Calculated properties

When trigonal lithium calcium ruthenium fluoride (LiCaRuF<sub>6</sub>) (space group P-31c) is calculated with r2SCAN shifted to the HSE06 gap, the refractive index at long wavelengths is 1.54, the electronic permittivity is 2.36, the refractive index at 589 nm is 1.55, the birefringence at long wavelengths is 0.023, the birefringence at 589 nm is 0.024 and the Abbe number is 56.

When Rb2MnH5 (space group P4/mmm) is calculated with r2SCAN shifted to the HSE06 gap, the refractive index at long wavelengths is 1.78, the electronic permittivity is 3.17, the refractive index at 589 nm is 1.89, the birefringence at long wavelengths is 0.205, the birefringence at 589 nm is 0.312 and the onset of direct absorption at 1 per μm is 2.50 eV.

When rhombohedral K<sub>2</sub>ICl (space group R-3m) is calculated with r2SCAN shifted to the HSE06 gap + spin-orbit coupling, the refractive index at long wavelengths is 1.66, the electronic permittivity is 2.75, the refractive index at 589 nm is 1.69, the birefringence at long wavelengths is 0.007, the birefringence at 589 nm is 0.008 and the Abbe number is 32.

When orthorhombic Ba<sub>4</sub>BiSbO (space group Cmcm) is calculated with r2SCAN+rVV10 shifted to the HSE06 gap, the refractive index at long wavelengths is 2.91, the electronic permittivity is 8.45, the refractive index at 589 nm is 3.60, the birefringence at long wavelengths is 0.094, the birefringence at 589 nm is 0.573 and the onset of direct absorption at 1 per μm is 1.13 eV.

We ran r2SCAN shifted to the HSE06 gap + spin-orbit coupling on triclinic bismuth octaborate (space group P-1) and found that its refractive index at long wavelengths is 1.73, its electronic permittivity is 3.00, its refractive index at 589 nm is 1.76, its birefringence at long wavelengths is 0.104, its birefringence at 589 nm is 0.111 and its Abbe number is 38.

We ran r2SCAN shifted to the HSE06 gap on LiBa3RuO6 (space group R-3c) and found that its refractive index at long wavelengths is 2.15, its electronic permittivity is 4.61, its refractive index at 589 nm is 2.26, its birefringence at long wavelengths is 0.043, its birefringence at 589 nm is 0.074 and its Abbe number is 10.

We ran r2SCAN shifted to the HSE06 gap on triclinic Gd<sub>2</sub>Te<sub>4</sub>SO<sub>14</sub> (space group P-1) and found that its refractive index at long wavelengths is 1.97, its electronic permittivity is 3.88, its refractive index at 589 nm is 2.01, its birefringence at long wavelengths is 0.104, its birefringence at 589 nm is 0.115 and its Abbe number is 31.

We ran r2SCAN+rVV10 shifted to the HSE06 gap on orthorhombic PuTeBr (space group Cmcm) and found that its refractive index at long wavelengths is 2.34, its electronic permittivity is 5.47, its refractive index at 589 nm is 2.54, its birefringence at long wavelengths is 0.285, its birefringence at 589 nm is 0.419 and its onset of direct absorption at 1 per μm is 2.36 eV.

When monoclinic sodium lead thorium sulfide (Na<sub>2</sub>Pb<sub>3</sub>ThS<sub>6</sub>) (space group C2/m) is calculated with r2SCAN+rVV10 shifted to the HSE06 gap, the refractive index at long wavelengths is 2.70, the electronic permittivity is 7.29, the refractive index at 589 nm is 2.93, the birefringence at long wavelengths is 0.108, the birefringence at 589 nm is 0.140 and the onset of direct absorption at 1 per μm is 3.11 eV.

We ran r2SCAN+rVV10 shifted to the HSE06 gap on monoclinic HgPoI (space group C2/m) and found that its refractive index at long wavelengths is 3.20, its electronic permittivity is 10.2, its refractive index at 589 nm is 3.56, its birefringence at long wavelengths is 0.709, its birefringence at 589 nm is 1.201 and its onset of direct absorption at 1 per μm is 1.03 eV.

When monoclinic potassium mercury palladium chloride (KHgPdCl<sub>6</sub>) (space group C2) is calculated with r2SCAN+rVV10 shifted to the HSE06 gap, the refractive index at long wavelengths is 1.96, the electronic permittivity is 3.83, the refractive index at 589 nm is 2.21, the birefringence at long wavelengths is 0.096, the birefringence at 589 nm is 0.184 and the onset of direct absorption at 1 per μm is 2.12 eV.

We ran r2SCAN shifted to the HSE06 gap + spin-orbit coupling on rhombohedral potassium lead tribromide (space group R3c) and found that its refractive index at long wavelengths is 2.04, its electronic permittivity is 4.17, its refractive index at 589 nm is 2.26, its birefringence at long wavelengths is 0.023, its birefringence at 589 nm is 0.042 and its onset of direct absorption at 1 per μm is 2.20 eV.

We ran r2SCAN+rVV10 shifted to the HSE06 gap on C8H14Cl2N10 (space group P-1) and found that its refractive index at long wavelengths is 1.96, its electronic permittivity is 3.86, its refractive index at 589 nm is 2.16, its birefringence at long wavelengths is 0.822, its birefringence at 589 nm is 1.239 and its onset of direct absorption at 1 per μm is 3.05 eV.

We ran r2SCAN+U+rVV10 shifted to the HSE06 gap on trigonal thallium lead manganese chloride (Tl<sub>3</sub>PbMn<sub>2</sub>Cl<sub>9</sub>) (space group P-3m1) and found that its refractive index at long wavelengths is 1.97, its electronic permittivity is 3.88, its refractive index at 589 nm is 2.03, its birefringence at long wavelengths is 0.027, its birefringence at 589 nm is 0.030 and its Abbe number is 23.

When orthorhombic yttrium gold telluride (YAuTe<sub>2</sub>) (space group Ima2) is calculated with r2SCAN+rVV10 shifted to the HSE06 gap, the refractive index at long wavelengths is 4.53, the electronic permittivity is 20.5, the refractive index at 589 nm is 3.49, the birefringence at long wavelengths is 1.569, the birefringence at 589 nm is 1.449 and the onset of direct absorption at 1 per μm is 0.90 eV.

We ran r2SCAN+rVV10 shifted to the HSE06 gap on rhombohedral CmH<sub>2</sub>I (space group R-3m) and found that its refractive index at long wavelengths is 2.39, its electronic permittivity is 5.69, its refractive index at 589 nm is 2.51, its birefringence at long wavelengths is 0.042, its birefringence at 589 nm is 0.069 and its onset of direct absorption at 1 per μm is 3.06 eV.

When orthorhombic copper(II) fluoride (space group Cmmm) is calculated with r2SCAN shifted to the HSE06 gap, the refractive index at long wavelengths is 1.66, the electronic permittivity is 2.77, the refractive index at 589 nm is 1.70, the birefringence at long wavelengths is 0.271, the birefringence at 589 nm is 0.305 and the Abbe number is 27.

We ran r2SCAN+U shifted to the HSE06 gap on Ca3Mo2O7 (space group Cc) and found that its refractive index at long wavelengths is 2.28, its electronic permittivity is 5.21, its refractive index at 589 nm is 2.62, its birefringence at long wavelengths is 0.221, its birefringence at 589 nm is 0.913 and its onset of direct absorption at 1 per μm is 1.84 eV.

We ran r2SCAN+rVV10 shifted to the HSE06 gap on orthorhombic intermetallic Cs<sub>2</sub>LiGaBi<sub>2</sub> (space group Ibam) and found that its refractive index at long wavelengths is 3.16, its electronic permittivity is 9.97, its refractive index at 589 nm is 4.04, its birefringence at long wavelengths is 0.422, its birefringence at 589 nm is 0.807 and its onset of direct absorption at 1 per μm is 1.20 eV.

We ran r2SCAN shifted to the HSE06 gap on monoclinic La<sub>3</sub>SbO<sub>3</sub> (space group C2/m) and found that its refractive index at long wavelengths is 2.81, its electronic permittivity is 7.90, its refractive index at 589 nm is 2.86, its birefringence at long wavelengths is 0.407, its birefringence at 589 nm is 1.182 and its onset of direct absorption at 1 per μm is 1.48 eV.

When cubic cesium bismuthide (space group Fm-3m) is calculated with r2SCAN+rVV10 shifted to the HSE06 gap, the refractive index at long wavelengths is 2.82, the electronic permittivity is 7.93, the refractive index at 589 nm is 3.50, the onset of direct absorption at 1 per μm is 1.43 eV, the calculated onset above band gap is 0.47 eV and the onset of direct absorption at 10 per μm is 1.76 eV.

When trigonal barium gallium iridium oxide (BaGaIrO<sub>6</sub>) (space group P312) is calculated with r2SCAN shifted to the HSE06 gap, the refractive index at long wavelengths is 2.55, the electronic permittivity is 6.53, the refractive index at 589 nm is 2.72, the birefringence at long wavelengths is 0.323, the birefringence at 589 nm is 0.345 and the onset of direct absorption at 1 per μm is 1.52 eV.

We ran r2SCAN+U shifted to the HSE06 gap on cubic potassium lithium nickel fluoride (KLi<sub>3</sub>Ni<sub>4</sub>F<sub>12</sub>) (space group Im-3) and found that its refractive index at long wavelengths is 1.51, its electronic permittivity is 2.28, its refractive index at 589 nm is 1.52, its Abbe number is 71, its onset of direct absorption at 1 per μm is 6.53 eV and its calculated onset above band gap is 0.19 eV.

We ran r2SCAN shifted to the HSE06 gap on triclinic barium titanium oxide (Ba<sub>4</sub>Ti<sub>11</sub>O<sub>26</sub>) (space group P1) and found that its refractive index at long wavelengths is 2.11, its electronic permittivity is 4.47, its refractive index at 589 nm is 2.18, its birefringence at long wavelengths is 0.057, its birefringence at 589 nm is 0.059 and its Abbe number is 25.

We ran r2SCAN+U shifted to the HSE06 gap on monoclinic Ca<sub>2</sub>Co(BO<sub>3</sub>)<sub>2</sub> (space group C2/m) and found that its refractive index at long wavelengths is 1.78, its electronic permittivity is 3.16, its refractive index at 589 nm is 1.80, its birefringence at long wavelengths is 0.075, its birefringence at 589 nm is 0.080 and its Abbe number is 53.

We ran r2SCAN shifted to the HSE06 gap on Sn2OF5 (space group C2/m) and found that its refractive index at long wavelengths is 1.67, its electronic permittivity is 2.80, its refractive index at 589 nm is 1.71, its birefringence at long wavelengths is 0.055, its birefringence at 589 nm is 0.066 and its Abbe number is 24.

We ran r2SCAN shifted to the HSE06 gap on orthorhombic CsSiH<sub>5</sub> (space group Imma) and found that its refractive index at long wavelengths is 1.79, its electronic permittivity is 3.21, its refractive index at 589 nm is 1.85, its birefringence at long wavelengths is 0.122, its birefringence at 589 nm is 0.153 and its Abbe number is 18.

We ran r2SCAN shifted to the HSE06 gap on trigonal Ac<sub>3</sub>PaP<sub>2</sub>N<sub>8</sub> (space group P-3m1) and found that its refractive index at long wavelengths is 2.48, its electronic permittivity is 6.14, its refractive index at 589 nm is 2.59, its birefringence at long wavelengths is 0.069, its birefringence at 589 nm is 0.066 and its Abbe number is 17.

When tetragonal sodium calcium bismuth hydride (Na<sub>2</sub>CaBiH) (space group P4/mmm) is calculated with r2SCAN shifted to the HSE06 gap + spin-orbit coupling, the refractive index at long wavelengths is 2.86, the electronic permittivity is 8.20, the refractive index at 589 nm is 3.45, the birefringence at long wavelengths is 0.329, the birefringence at 589 nm is 0.270 and the onset of direct absorption at 1 per μm is 1.46 eV.

We ran r2SCAN shifted to the HSE06 gap on zinc aluminate spinel and found that its refractive index at long wavelengths is 1.74, its electronic permittivity is 3.02, its refractive index at 589 nm is 1.75, its Abbe number is 69, its onset of direct absorption at 1 per μm is 6.00 eV and its calculated onset above band gap is 0.01 eV. Experimentally, ZnAl2O4 (Fd-3m) has a refractive index of 1.8 (gahnite, at 589 nm).

We ran r2SCAN+U shifted to the HSE06 gap on trigonal strontium cerium indium bromide (SrCeInBr<sub>6</sub>) (space group P-31c) and found that its refractive index at long wavelengths is 1.75, its electronic permittivity is 3.07, its refractive index at 589 nm is 1.79, its birefringence at long wavelengths is 0.021, its birefringence at 589 nm is 0.022 and its Abbe number is 31.

When tetragonal rubidium magnesium chloride (Rb<sub>4</sub>Mg<sub>3</sub>Cl<sub>10</sub>) (space group I4/mmm) is calculated with r2SCAN+rVV10 shifted to the HSE06 gap, the refractive index at long wavelengths is 1.66, the electronic permittivity is 2.76, the refractive index at 589 nm is 1.68, the birefringence at long wavelengths is 0.001, the birefringence at 589 nm is 0.001 and the Abbe number is 51.